Simulation summary

Calculations on the aqueous species Ce(C$_{3}$H$_{6}$NO$_{3}$)(H$_{2}$O)$_{6}$²⁺ (capped square antiprismatic, doublet, ligand bound by 1 alcohol OH, 1 amine N and 1 carboxyl O, protonated at coordinated alcohol O; ligand, in any protonation state: L-serinate) with ωB97M-V/SMD//B3LYP-D4 with no outer waters yield a Ce partial atomic charge (IAO) of 1.43 e, an intrinsic atomic orbital charge on the L-serinate ligand of -0.38 e, an average intrinsic atomic orbital (IAO) charge per coordinated water molecule of 0.16 e, a partial charge on the most positive H atom from intrinsic atomic orbital analysis of 0.427 e and a Ce spin population of 1.01.